Compound  Symmetry  Case  Functional  Remark  E_f [eV]
As1 Ga2 P1  Pm  neutral P vacancy (VP) (site 2 of 3), 24-atom supercell, elemental reference states  LDA  doubtful: it includes the strain energy of another functional's geometry  3.26
Ca1 N2 Ru1  R3m  neutral N vacancy (VN) (4-fold site), 28-atom supercell, elemental reference states  PBE  -  0.56
C5 Hf2 Ta3  C2/m  neutral H interstitial (H_i), 30-atom supercell, elemental reference states  PET-OMAD-S (machine-learned potential)  -  0.96
Hf1 O8 Zr3  Pmm2  neutral O vacancy (VO) (site 6 of 6), 24-atom supercell, elemental reference states  LDA  doubtful: it includes the strain energy of another functional's geometry  6.52
Cs1 Fe1 Se2  Immm  neutral Cs vacancy (VCs), 32-atom supercell, elemental reference states  PET-OMat-S (machine-learned potential)  -  2.17
hafnium(IV) telluride (HfTe2)  P-3m1  neutral Hf vacancy (VHf), Hf-rich case, periodic cell with 27 atoms  r2SCAN  doubtful: it includes the strain energy of another functional's geometry  4.32
Co2FeAl  Fm-3m  neutral Co-on-Al antisite, 32-atom cell, from the pure elements  PET-OMat-S (machine-learned potential)  -  1.75
barium aluminum tantalate (Ba2AlTaO6)  Fm-3m  neutral Ba vacancy (VBa), 40-atom supercell, elemental reference states  PBE  doubtful: it includes the strain energy of another functional's geometry  7.87